Calculated properties

Within r2SCAN, Pd in Fm3̄m (sheared along [1̄1̄2] on (111), cell otherwise free to relax) (remark: a lower, probably false magnetic state was set aside) is found to have a small-strain shear modulus of 28.4 GPa. Within PBEsol, Ni in Fm3̄m (sheared along [1̄1̄2] on (111), cell otherwise free to relax) is found to have a small-strain shear modulus of 84 GPa. Within r2SCAN, Ni3Si in Pm-3m (L12 structure, in shear on (111) along [11-2], other stresses relaxed) is found to have a small-strain shear modulus of 102 GPa. CdSe in F4̄3m (sheared along [112̄] on (111), cell otherwise free to relax) was studied in r2SCAN, where its small-strain shear modulus equals 10.8 GPa. Within r2SCAN, AlAs in F4̄3m (sheared along [001] on (110), cell otherwise free to relax) is found to have a small-strain shear modulus of 58 GPa. Within r2SCAN+rVV10, ZrS2 in P-3m1 (1T polytype, in shear on (0001) along [2-1-10], other stresses relaxed) (remark: the indices depend on the axes' setting, which may be turned 180° about c from the usual one) is found to have a small-strain shear modulus of 10 GPa. AlP in F4̄3m (sheared along [11̄0] on (111), cell otherwise free to relax) was studied in r2SCAN, where its small-strain shear modulus equals 42 GPa. Ag in Fm3̄m (sheared along [11̄0] on (111), cell otherwise free to relax) was studied in r2SCAN, where its small-strain shear modulus equals 18.4 GPa. Be in P63/mmc (in shear on (10-10) along [-12-10], other stresses relaxed) was studied in r2SCAN, where its small-strain shear modulus equals 148 GPa. Within r2SCAN, Nb in Im3̄m (sheared along [001] on (110), cell otherwise free to relax) is found to have a small-strain shear modulus of 10.8 GPa. Within r2SCAN, MoSi₂ in P6₂22 (C40 structure, (0001)[011̄0] shear, all other stress components relaxed) (remark: treated as a metal, though r2SCAN gives it a small gap) is found to have a small-strain shear modulus of 157 GPa.